Calculated properties

the reaction SiH3CH3* → SiH2CH3* + H* on Si-terminated Mo3Si(110) precovered with 17.7 Mo per nm² (1.35 nm² cell) was studied in harmonic transition-state theory on RPBE//rev-vdW-DF2 (remark: an adsorbed state may be short-lived; no saddle, as the path falls straight to the products; may be too fast, as any rise to the separated fragments isn't counted; a reactant or product has no intact minimum; further bonds break past the saddle), where its common logarithm of the rate constant of the back reaction in s⁻¹ per site, at 300 °C and unit coverages equals -3.2.